Simulation summary

formula	space group	system	theory	remark	result
a free-standing (001) film of 6 cation layers cut from polar orthorhombic (Pca21) Hf0.5Zr0.5O2	-	polar axis c, Hf and Zr in alternate planes, 1×2 cell, with 2 × (OH⁻ added on the positive face and H⁺ added on the negative face), doped with 1 Ge for Hf per 53 Å² cell, dopants in the outermost cation layer at the polarization's positive face	r2SCAN+rVV10	this method missed its lab check	segregation energy from the film's middle (negative if favorable) -1.209 eV per Ge
gaseous GeHI2⁺	-	singlet, cation of: diiodogermyl radical	ωB97X-D3(BJ)	-	zero-point energy 0.252 eV
fcc Ir(111) with an ordered adlayer of one H atom per primitive surface cell	-	primitive surface cell	r2SCAN meta-GGA	the layer's order was imposed	average Ir–H bond length between deposited atoms and the substrate 1.58 Å
PH₃ adsorbate on the clean (111) surface of rhodium	-	coverage 1.01 per nm², reacted: split into PH (on Rh) and 2 × H (on Rh), 2 P-H bonds opened	vdW-DF2	the same calculation in r2SCAN+rVV10 missed its lab check; other products may be lower	ΔE_ads, reactive, from the gas phase (exothermic < 0) -1.92 eV
gas-phase dissociative electron attachment e⁻ + ZnH(hmds) → Zn(hmds)⁻ + H	-	hmds: bis(trimethylsilyl)amido	PBE0-D3(BJ)//ωB97X-D3(BJ)	not checked against measurements	E_th (thermochemical, 0 K) 1.64 eV
amorphous phase of In-Ga-Zn-O with 1:3:6 cation stoichiometry	-	O atom (bonded to 4 Zn; 3.45 Å from the defect) at interstitial H (charge -1; as a hydroxyl; nearest metals Zn at 2.5 Å, Zn at 2.5 Å, Zn at 2.6 Å, Zn at 2.8 Å and Zn at 3.0 Å)	LAK on r2SCAN geometries	such values missed their lab check; a learned potential made the glass; it may ionize in a larger cell; metals trap two of the electrons, and in HSE06 such forms are almost never as stable as charge +1	¹⁷O NMR quadrupolar coupling parameter C_Q -2.38 MHz
slab model of the orthorhombic Pca21 Hf₀.₅Zr₀.₅O₂ (011) surface (free-standing, 4 cation layers)	-	polar axis c, Hf and Zr in alternate planes, with 1 × (OH⁻ added on the positive face and H⁺ added on the negative face) per 37 Å² cell	r2SCAN+rVV10	not checked against measurements	interlayer spacing between cation layers 1 and 2 (numbered from the positively polarized surface) 1.344 Å; interlayer spacing between cation layers 2 and 3 (numbered from the positively polarized surface) 2.057 Å; interlayer spacing between cation layers 3 and 4 (numbered from the positively polarized surface) 1.544 Å
adsorbed AlCl on the (111) surface of platinum	-	1.29 nm² cell	RPBE//rev-vdW-DF2	not checked against measurements; may be far too high, as forms that rebuild the surface were set aside	E_ads per adsorbate at 9.3 nm⁻² (average, negative = bound) -2.83 eV
amorphous InGaZnO₄ with a low mass density of 5.24 g cm⁻³	-	O atom (bonded to 1 In, 1 Ga and 1 Zn; to 1 In and 2 Ga without the defect; 2.10 Å from the defect) at an O vacancy holding one H (charge +1; as H on metal; the missing O was bonded to 1 Ga and 2 Zn; nearest metals Ga at 1.6 Å, Zn at 2.0 Å, Zn at 2.1 Å, Zn at 3.4 Å and Ga at 3.6 Å)	r2SCAN meta-GGA	such values missed their lab check; a learned potential made the glass	¹⁷O NMR quadrupolar coupling parameter C_Q 4.36 MHz; electric-field-gradient (EFG) asymmetry η 0.75
the reaction ScCp2Cl(g) + 2 [Al(N(CH3)2)3]2(g) → Al3Sc(s) + AlCl(g) + 12 CH3NCH2(g) + 5 C2H2(g) + 6 H2(g)	-	-	ωB97M(2) with measured sublimation enthalpies and rev-vdW-DF2's formation energy of the solid	the same calculation in ωB97M-V missed its lab check	enthalpy change of the reaction at 298 K 33.28 eV
the gas-phase dissociative electron attachment e⁻ + BeCl2 → BeCl⁻ + Cl	-	-	ωB97M-V//ωB97X-D3(BJ)	not checked against measurements	E_th (thermochemical, 0 K) 4.43 eV
B2 RhAl	Pm-3m	-	DFT (PBEsol)	not checked against measurements	square of the Drude plasma energy, (ħω_p)² 24.2 eV²
conversion of Al(N(CH₃)₂)F(ad) to AlF(ad) + N(CH₃)₂(ad) on the mixed Al/Ir termination of IrAl(110)	-	-	harmonic transition-state theory on RPBE//rev-vdW-DF2	-	lg(k_fwd/s⁻¹) at 200 °C 3.1; lg(k_fwd/s⁻¹) at 300 °C 4.7; lg(k_fwd/s⁻¹) at 400 °C 5.9; log10 of the site-normalized backward rate constant in s⁻¹ at unit coverages, 300 °C 9.9
aqueous conversion of [Zn(HPO4)(H2O)5] (octahedral, singlet, ligand bound by 1 phosphoryl O, protonated at phosphoryl O) to [Zn(HPO4)(H2O)3] (tetrahedral, singlet, ligand bound by 1 phosphoryl O, protonated at phosphoryl O)	-	balanced by liquid water; ligand, in any protonation state: phosphate	LC-ωPBE-D3(BJ)/SMD//B3LYP-D4 with no outer waters	not checked against measurements	ΔG° at 25 °C 10.0 kJ mol⁻¹
gas-phase dissociative ionization e⁻ + SiF(NMe2) → Si(NMe2)⁺ + F + 2 e⁻	-	-	B2GP-PLYP-D3(BJ)//ωB97X-D3(BJ)	not checked against measurements	E_th (thermochemical, 0 K) 12.62 eV
bare anatase TiO2(101)	-	ordered monolayer of the phosphonic acid C10H6F17O3P (R-PO(OH)2 → RPO3H* + H*, R = 1H,1H,2H,2H-perfluorodecyl, H* on a surface anion), 3.45 molecules per nm², 2 per cell	optB88-vdW on rev-vdW-DF2 geometries	not checked against measurements	SAM formation energy per molecule vs the unfunctionalized surface and gas-phase precursor (negative if exothermic) -3.39 eV
pristine Cu(100)	-	ordered monolayer of the thiol C11H24S (R-SH → RS* + ½ H2, R = undecyl), 5.26 molecules per nm², 2 per cell	rev-vdW-DF2	this kind of calculation missed its lab check; without the metal adatoms that real thiolates bind; such changes were mostly too negative	coating-induced work function change -1.58 eV
Ti(NMe2)4 adsorbed on Si(100)-(2×1), with one NH2 and one H on each dimer, and every NH2 on the same side of the row	-	coverage 0.85 per nm², intact	RPBE-D3//r2SCAN+rVV10	not checked against measurements	E_ad (negative values indicate attraction to the surface) -0.68 eV
wurtzite ZnO	P63mc	interstitial H, charge +1, C3v symmetry, local vibrational mode: the 3rd highest of 3, mostly of atoms other than the defect's H, in a phonon gap	RPBE at r2SCAN's lattice	its lab check passed, but had no case like this	harmonic vibrational frequency 344 cm-1
W_2 cluster supported on a MoTe₂ monolayer	-	unreacted with the surface	HSE06+D3(BJ)//r2SCAN+rVV10	the same calculation in r2SCAN+rVV10 missed its lab check; rests on an intact structure that is metastable against reacting with the surface	energy of the heaped or upright form less the flat-lying form 0.15 eV
silanol-terminated SiO₂ (α-cristobalite, (101) face) with 4.9 single ≡Si–OH sites per nm²	-	surface O atom (bonded to Si, and to Si of the adsorbate; 0.1 Å above the adsorbate-free surface's top heavy atom) beside the adsorbed product of the step O-H* + SiMe3(OEt) → O-SiMe2(OEt)* + CH4, coverage 0.61 per nm²	PBEsol ΔSCF on r2SCAN+rVV10 geometries	its lab check passed, but had no case like this; the product may have lower forms	binding energy E_b of the oxygen 1s level with respect to the vacuum level of the surface without adsorbates (calibrated to one measured line) 537.96 eV; XPS chemical shift of O 1s from the substrate component 0.02 eV
SiO₂/Ge(001)	-	Ge atom (bonded to 1 O at 1.78 Å and 3 Ge at 2.42 to 2.50 Å; 0.9 Å into the Ge from the interface) in a stack	PBEsol ΔSCF on HSE06 geometries	atoms' shifts narrowly missed their lab check; one small model of the interface	Ge 2p BE shift (reference: mean Ge⁰ peak position inside the Ge layer) 0.33 eV; initial-state Ge 2p core-level shift with respect to the average line position in the Ge interior 0.03 eV; final-state part of the Ge 2p CLS (vs. Ge interior mean) 0.30 eV
vacuum-separated ZrO₂ (011) slab containing 10 cation layers and constructed from the monoclinic structure (space group P21/c)	-	bare	one-shot HSE06 on r2SCAN+rVV10 orbitals and geometries	not checked against measurements; the k-mesh can miss a band edge	average ionization potential of the two surfaces 7.05 eV; E_ea averaged over the two sides 1.68 eV; computed band gap (counting any surface states) 5.37 eV
gaseous ZnMe(nPr)⁺	-	doublet, cation of: methyl(propyl)zinc	ωB97X-D3(BJ)	-	shortest distance from the central zinc atom to a ligand carbon atom 1.956 Å; longest center-to-ligand Zn–C distance 2.151 Å; θ_C-Zn-C 178 °
Ruddlesden-Popper Sr₃Ti₂O₇ with 1 Ti replaced by Hf per 2 formula units	-	stress-free, space group C2	r2SCAN+rVV10	not checked against measurements	largest deviation of O from its ideal lattice site 0.31 Å
C at the Σ7 (21-30)[0001] STGB in hcp Ru	-	interstitial, 1.64 solute atoms per nm²	r2SCAN meta-GGA	-	shortest C-Ru contact 1.99 Å; q_Bader(C solute) -0.79 e; solute-induced expansion normal to the boundary (relative to the clean boundary) 0.07 Å
Al(C₂H₅)₃ + RuCl₄ → Al(C₂H₅)₃Cl + RuCl₃ reaction with all species adsorbed on Al-terminated RuAl(100)	-	-	harmonic transition-state theory on rev-vdW-DF2	this method missed its lab check on barriers; a pose with a barely broken bond is lower; a bond is so stretched that an adsorbate may be little more than its pieces; close to its periodic image, so may depend on the cell's size; only an estimate, as no saddle converged	log10 of the site-normalized backward rate constant in s⁻¹ at unit coverages, 300 °C 8.2
gaseous CH3CH2CO2	-	-	ωB97M-V//ωB97X-D3(BJ)	not checked against measurements	first adiabatic ionization energy (cation relaxes to a rearranged structure) 6.92 eV
the reaction MoO(OH)* + H* → MoO* + H2O* on Si-terminated hexagonal MoSi2(10-11)	-	-	harmonic transition-state theory on rev-vdW-DF2	this method missed its lab check on barriers; the barrier may be far too high, as the path may not begin at the reactant's lowest pose; only an estimate, as no saddle converged	common logarithm of the rate constant of the forward reaction in s⁻¹ per site, at 200 °C and unit coverages -8.9; common logarithm of the rate constant of the forward reaction in s⁻¹ per site, at 300 °C and unit coverages -4.5; common logarithm of the rate constant of the forward reaction in s⁻¹ per site, at 400 °C and unit coverages -1.4; log10 of the site-normalized backward rate constant in s⁻¹ at unit coverages, 300 °C 8.0
gas-phase reaction Si(nPr)Cl3 → SiCl3 + nPr	-	-	PBE0-D3(BJ)	-	Si-C bond distance to the departing ligand in the reactant complex 1.847 Å; total Wiberg-Mayer bond index to the leaving ligand 0.86; compliance-based force constant of the bond that breaks 302 N/m; QTAIM charge of the leaving ligand in the reactant -0.62 e; electronic dissociation energy to unrelaxed fragments 412 kJ mol⁻¹
MoO₂⁻ + Cl dissociation channel of isolated MoO₂Cl⁻	-	-	ωB97M-V//ωB97X-D3(BJ)	not checked against measurements; a ground state's spin is unsure	dissociation energy at 0 K 5.01 eV
process MoOFCl(g) + e⁻ → MoOCl(g) + F⁺(g) + 2e⁻	-	-	ωB97M-V//ωB97X-D3(BJ)	not checked against measurements	E_th (thermochemical, 0 K) 23.07 eV